First-principles data

According to DFT-PBEsol, In₂GaP₃ (space group P3m1) has an E_form of -0.24 eV per atom.